According to PBE0-D3(BJ)//ωB97X-D3(BJ), gas-phase dissociative attachment (e + Ir(PF3)4 → PF3 + Ir(PF3)3⁻) (remark: not checked against measurements) has a 0 K thermochemical threshold energy of -1.35 eV.
At the RPBE//rev-vdW-DF2 level, SiH2F2* → SiHF2* + H* on the Si-terminated Mo3Si(110) surface (remark: no saddle was found on the path; the top lies below the separated reactants or products) shows an E_a along the proposed path (from the adsorbed reactant) of 0.22 eV and a maximum energy along the proposed reaction path, relative to the gas-phase reactant of -0.65 eV.
At the PBEsol + Landauer transport level, interstitial C at the Σ27 35.4° asymmetric GB (1 -4 1)/(-11 -4 5) in fcc Rh (site no. 67 of 129 in order of increasing energy from a machine-learning potential, 1.09 solutes per nm²) (remark: the same calculation in r2SCAN missed its lab check on pure metals' clean boundaries) shows an impurity-induced excess boundary resistance (resistance × area) of 0.009 fΩ m², a specific resistance (resistance × area) of 0.465 fΩ m², an average probability that an electron coming from the (1 -4 1) grain is reflected of 52.3 %, an average probability that an electron coming from the (-11 -4 5) grain is reflected of 51.9 % and a specific Landauer conductance (per unit area) of 1.120 ×10¹⁵ S/m².
At the ωB97X-D3(BJ) level, the gas-phase reaction Al(CH3)3 + cyclo[NHSiH2NHSiH2] → Al(NHSiH2NHSiH2CH3)(CH3)2 (second reactant: a molecular model of a silazane ring of two Si; surface modeled: silicon nitride) (remark: the new group bends back onto the metal, which a surface may not allow; a structure keeps a stray imaginary mode) shows an entropy change of the reaction at 298 K and 1 bar of -171.5 J/(mol K) and a reaction zero-point energy change ΔE_ZPE of 12.7 kJ/mol.
According to DD-RSH-CAM + a hydrogenic model with r2SCAN's band mass, Sn_In in zinc-blende InAs in F-43m, No. 216 (remark: spin-orbit coupling matters here, and is left out; this method missed its lab check) has a (+1/0) charge transition level above the VBM of 0.53 eV and a (+1/0) charge transition level below the CBM of 0.00 eV.
At the r2SCAN ΔSCF level, an In atom (with a share of the trapped electrons; neighbours O at 2.05, 2.10, 2.24 and 2.38 Å; nearest metal In at 2.89 Å; 2.71 Å from the defect) at interstitial H (charge -1; as a hydroxyl; nearest metals In at 2.7 Å, In at 2.7 Å, In at 2.8 Å, In at 3.0 Å and In at 3.1 Å) in a-In2O3 (remark: not checked against measurements; a learned potential made the glass; it may ionize in a larger cell; metals trap two of the electrons, and in HSE06 such forms are almost never as stable as charge +1; without the cell's charged background, about 0.2 eV higher per unit of positive charge) shows a ΔBE(In 3d) relative to the In mean in the defect-free film of -0.30 eV.
At the DFT-r2SCAN level, an O atom (bonded to 3 In; to 4 In without the defect; 2.74 Å from the defect) at an O vacancy holding two H (charge 0; as two H on metals; the missing O was bonded to 2 In and 2 Zn; nearest metals Zn at 1.9 Å, Zn at 2.3 Å, In at 2.4 Å, In at 2.6 Å and Zn at 2.7 Å) in amorphous InZnO_x (In/Zn = 1/3) (remark: not checked against measurements; a learned potential made the glass; includes a lasting rearrangement of the glass; with the core hole its sign may differ) shows an O 1s XPS binding energy shift (initial-state approximation) referenced to the mean of all O sites in the defect-free film of 0.00 eV and an initial-state O 1s core-level binding energy shift relative to the same atom in the defect-free structure of -0.03 eV.
According to PBEsol ΔSCF on r2SCAN+rVV10 geometries, a surface Al atom (bonded to F and 4 O, and to F of the adsorbate; 3.4 Å below the adsorbate-free surface's top heavy atom) beside reacted SiF4 (split into F3Si (on Al, F and O) and F (on Al)) on a-Al2O3 (7.2 F/nm²) (0.90 nm⁻² coverage) (remark: its lab check passed, but had no case like this; one small patch, and a learned potential made the glass; the surface is metastable, as it has a lower form; other products may be lower) has a XPS chemical shift of Al 2p3/2 from the substrate component of 0.40 eV.
According to r2SCAN with spin–orbit coupling, monoclinic TaNi3 (structure optimized with r2SCAN, axes chosen so that c > b > a) has a ρλ product (constant mean free path, from the direction-averaged conductivity) of 21.7 ×10⁻¹⁶ Ω m².
According to r2SCAN+rVV10, AlMe2(OiPr) adsorbed on β-Si3N4(0001) with 6.0 F and 6.0 NH per nm² (coverage 0.67 per nm², intact) (remark: at best metastable, as a reacted form is lower in r2SCAN+rVV10) has a total Bader charge summed over the adsorbate atoms, net of nuclear charge of 0.06 e and a vacuum energy level shift on adsorption of 0.12 eV.
According to TASK, a Si dangling bond (backed by three Si, a centre of the Pb family) near the interface of SiO2 on Si(110) (0.8 Å into the Si from interface 2) (remark: one site in one model; the same calculation in HSE06 failed its lab check) has an effective correlation energy U_eff at charge state 0 of 1.10 eV.
At the DFT-PBEsol level, monoclinic (P21/c) Hf0.5Zr0.5O2 with Y on 12.5% of the cation sites, Ge on 6.25% of the cation sites and compensating vacancies on 3.12% of the O sites (stress-free, one quasi-random Hf13Zr13Y4Ge2O62 cell) (remark: not checked against measurements) shows a ⟨ε_∞⟩ of 4.93.
According to HSE06-D3(BJ)//r2SCAN+rVV10, the reaction C(CH3)3* → H* + CH2C(CH3)2(g) (β-hydride elimination; the group's β H atom goes to a surface Ge atom that is two bonds from its site) at the two atoms of one dimer (Ge-C(CH3)3 and Ge-H) on Ge-terminated Si(001)-(2×1), clean apart from the reaction site, with Ge as the top atomic layer (in-plane supercell area 2.36 nm²) (remark: not checked against measurements; a state with two lone dangling bonds may have a lower, spin-polarized form) has a ΔE(ads. products), pre-desorption reaction energy of 0.94 eV.
At the DFT-r2SCAN level, polar orthorhombic (Pca21) HfO2 with Al on 3.12% of the cation sites and F on 1.56% of the anion sites (stress-free, one SQS (Hf31AlO63F), homogeneous switching, polar layers become spacers and spacers become polar) (remark: the same calculation in r2SCAN+rVV10 missed its lab check; real films switch at far lower fields) shows a forward intrinsic coercive field (maximum-slope estimate from the switching path) of 16.0 MV/cm and an E_c,int from the path's maximum slope, backward direction of 17.7 MV/cm.
According to PBE0-D3(BJ) on r2SCAN+rVV10 geometries, one Kr atom in Si2N2O (amorphous) (passing through a ring of 6 Si, 5 N and 1 O at one cell's bottleneck, centered 1.81 Å from the nearest atom of the glass before gas insertion, closest approach Kr to N 2.46 Å) (remark: not checked against measurements; a learned potential made the glass) has a permeation barrier (highest point on the lowest-barrier path through the glass, relative to the free gas) of 5.72 eV and a migration energy E_m (deepest site to the peak of the lowest-barrier path across the glass) of 4.45 eV.
At the PBEsol ΔSCF on r2SCAN+rVV10 geometries level, a C atom (in C2H5; bonded to 3 H and C) of reacted EtI (split into C2H5 (on Ru) and I (on Ru)) on uncovered (0001) face of ruthenium (0.99 nm⁻² coverage) (remark: not checked against measurements; other products may be lower) shows a core-level C 1s binding-energy shift (relative to C bonded to 3 H and C in gaseous EtI, after adding the adsorbate-free surface's work function) of -1.58 eV.
According to r2SCAN on r2SCAN+rVV10 geometries, an O atom (in CO; bonded to C) of reacted CO (turned into C2H3O (with CH3 from the slab, on Si)) on α-cristobalite SiO2(101) with 4.9 Si-CH3 per nm² (coverage 0.61 per nm²) (remark: other products may be lower) has a Bader charge on O in the ground state of -1.14 e, an atoms-in-molecules (AIM) charge on O with the core vacancy present and its charge counted of -0.66 e and a change in adsorbate Bader electron population from the ground state to the core-hole state (overestimates electron transfer) of 0.52.
According to CCSD(T)//ωB97X-D3(BJ), the gas-phase dissociative electron attachment e⁻ + CHFCl2 → CFCl2⁻ + H (remark: not checked against measurements) has a 0 K thermochemical threshold energy of 2.06 eV.
According to DFT-r2SCAN, GaN (wurtzite), Be content 12.5% and Sn content 12.5% of cation sites (fully relaxed, single Ga36Be6Sn6N48 SQS, single domain) (remark: not checked against measurements) has a piezoelectric coefficient e33 of 0.81 C/m², a piezoelectric coefficient e31 of -0.41 C/m², a piezoelectric coefficient e15 of -0.25 C/m² and an e31,f of -0.62 C/m².
According to HISS + transition-state theory with a kT/h prefactor, a Si dangling bond backed by three Si atoms near the interface of SiO2 on Si0.75Ge0.25(001) under strain to Si (0.8 Å into the Si0.75Ge0.25 from interface 2, total charge -1, reaction: Si-H → H in one of that atom's back bonds) (remark: one path at one site in one model; a carrier stays in the bands, so the reacting atoms have another charge; the same calculation in HSE06 missed its lab check) has a log10(k_forward [s⁻¹]), ZPE included, at 125 °C of -10.4, a log10(k_forward [s⁻¹]), ZPE included, at 400 °C of -0.6, a log10 of the ZPE-corrected reverse rate constant in s⁻¹ at 125 °C of 8.7 and a log10 of the ZPE-corrected reverse rate constant in s⁻¹ at 400 °C of 10.6.
According to scalar-relativistic r2SCAN, an isolated pair of neutral Al and Pd atoms (lowest electronic state found, classical scattering by the repulsive part of the potential, by centre-of-mass energy) (remark: not checked against measurements) has a momentum-transfer cross section at 100 eV of 3.59 Å², a momentum-transfer cross section at 300 eV of 2.21 Å², a momentum-transfer cross section at 1000 eV of 1.10 Å² and a momentum-transfer cross section at 3000 eV of 0.528 Å².
According to binary-encounter-Bethe (BEB) theory on Hartree-Fock orbitals with an ωB97M-V threshold, gaseous Ti(MeCp)I3 (name: triiodo(methylcyclopentadienyl)titanium) (remark: not checked against measurements; Hartree-Fock's electronic state may differ from DFT's) has a total cross section for ionization by electron impact at 70 eV of 31.0 Å², a total cross section for ionization by electron impact at 100 eV of 29.2 Å², a total cross section for ionization by electron impact at 200 eV of 22.2 Å², a total cross section for ionization by electron impact at 500 eV of 12.6 Å² and a total cross section for ionization by electron impact at 1000 eV of 7.56 Å².
According to DFT-PBEsol, Ti at the Σ11 (113)[1-10] symmetric tilt grain boundary of fcc Al (area per solute atom of 0.93 nm²) (remark: the same calculation in r2SCAN missed its lab check; may depend on the cell's size) has a solute binding energy at the most stable site relative to a substitutional site in bulk Al, negative if bound of -0.06 eV.
At the LAK on r2SCAN geometries level, an O atom (bonded to 2 In and 2 Zn; 2.87 Å from the defect) at an O vacancy (charge +2; the missing O was bonded to 2 In, 1 Ga and 1 Zn; nearest metals Ga at 2.0 Å, In at 2.1 Å, In at 2.5 Å, Zn at 2.6 Å and Zn at 3.2 Å) in amorphous indium gallium zinc oxide with an atomic ratio of In:Ga:Zn = 4:2:3 (remark: such values missed their lab check; a learned potential made the glass) shows a ¹⁷O quadrupole coupling constant (C_Q) of -1.99 MHz.
According to HSE06 on r2SCAN geometries, a Ga atom (neighbours O at 1.77, 1.82, 1.85 and 1.88 Å; nearest metal Ga at 2.75 Å; 4.29 Å from the defect) at an O vacancy holding one H (charge 0; as H on metal; the missing O was bonded to 3 Ga; nearest metals Ga at 1.8 Å, Ga at 1.9 Å, Ga at 2.1 Å, Ga at 3.1 Å and Ga at 3.3 Å) in a-Ga2O3 (remark: not checked against measurements; a learned potential made the glass; this method's Ga and In couplings were 30 to 70% too small in two measured radicals; the isotropic part lacks core polarization; this form is never the stable one in HSE06) has an isotropic ⁶⁹Ga hyperfine interaction A_iso of 49.4 MHz, a smallest-magnitude principal value of the ⁶⁹Ga hyperfine tensor of 47.2 MHz, a principal value of A(⁶⁹Ga) with the second-largest magnitude of 48.7 MHz and a principal ⁶⁹Ga hyperfine coupling constant of largest magnitude of 52.3 MHz.
At the harmonic transition-state theory on optB88-vdW//rev-vdW-DF2 level, TiHBr3* → TiBr3* + H* on the Al-terminated Al3Ti(110) surface (remark: the same calculation in rev-vdW-DF2 missed its lab check on barriers) shows a log10(k_f/s⁻¹) at 200 °C of 6.2, a log10(k_f/s⁻¹) at 300 °C of 7.6 and a log10(k_f/s⁻¹) at 400 °C of 8.5.
At the LAK on r2SCAN geometries level, an In atom (neighbours O at 2.12, 2.18, 2.20, 2.21 and 2.32 Å; nearest metal Ga at 3.02 Å; 3.52 Å from the defect) at an O vacancy holding one H (charge 0; as H on metal; the missing O was bonded to 2 In and 2 Zn; nearest metals Zn at 1.9 Å, In at 2.0 Å, In at 2.5 Å, Zn at 2.8 Å and In at 3.5 Å) in a-InGaZnO4 cooled at a rate of 270 × 10¹² K/s (remark: a learned potential made the glass; this form is never the stable one in HSE06) shows a s-projected atomic spin population (PAW sphere) of 0.007 electrons, a spin-up minus spin-down p occupancy of the atom's PAW sphere of 0.026 electrons and a d component of the site-projected spin magnetisation (PAW sphere) of 0.016 electrons.
According to r2SCAN+rVV10, CH3F adsorbed on hydroxylated monoclinic ZrO2(-111), with 4.5 bridging OH per nm² (coverage 0.75 per nm², intact) has a shortest F(adsorbate)-Zr(surface) bond length of 2.42 Å, a largest change in d(C–F) from the free to the adsorbed molecule of 0.038 Å and a largest change in d(C–H) from the free to the adsorbed molecule of -0.005 Å.
According to r2SCAN+rVV10, SiH4 on OH/H-terminated Si(100)-(2×1), one of each per dimer, with the OH groups all on one side of the dimer row (undissociated, 0.85 molecules/nm²) has a shortest adsorbate-surface Si(ads)···O(surf) contact (non-bonded) of 2.97 Å and a largest change in d(Si–H) from the free to the adsorbed molecule of 0.007 Å.
According to r2SCAN+rVV10, TiCp2Cl2 adsorbed on bare Cu(111) (coverage 1.14 per nm², intact) has a shortest Cl(adsorbate)-Cu(surface) bond length of 2.44 Å, a largest change in d(Ti–Cl) from the free to the adsorbed molecule of 0.215 Å, a largest change in d(Ti–C) from the free to the adsorbed molecule of -0.073 Å and a largest change in d(C–C) from the free to the adsorbed molecule of 0.016 Å.
According to CCSD(T)//PBE0-D3(BJ), the gas-phase reaction Al(N(CH3)2)Cl2 → AlCl2 + N(CH3)2 (remark: not checked against measurements) has a reaction enthalpy at 298 K of 395.9 kJ/mol.
According to rev-vdW-DF2//r2SCAN+rVV10, the reaction O-H* + Hf(OtBu)4 → O-Hf(OtBu)3* + tBuOH (Hf(OtBu)4 = tetrakis(tert-butoxo)hafnium) at a full inhibitor layer of butylphosphonic acid (bound by BuPO3H2 + OH* → PC4H10O3* + H2O; 3.3 per nm²), less one molecule per cell, on amorphous HfO2 with 6.7×10¹⁴ OH/cm² (in-plane cell area 1.19 nm²) (remark: not checked against measurements; a surface atom is drawn up, over an unknown barrier; an unconfirmed saddle; one patch of a glass that a learned potential made) has a TS energy relative to separated reactants of -0.13 eV and a TS energy on the inhibited surface relative to that on the uninhibited surface, each at its best site of 1.38 eV.